Computed values

compound & functional & remark & E$_a$ from the adsorbed reactant [eV] \\
\hline
splitting of surface-bound SiIN(C(CH$_3$)(NCH$_3$))(CH$_3$) into surface-bound SiN(C(CH$_3$)(NCH$_3$))(CH$_3$) and one I adatom on the CoSi$_2$(111) slab terminated by silicon & r²SCAN+rVV10//rev-vdW-DF2 & the same calculation in rev-vdW-DF2 missed its lab check & 0.72 \\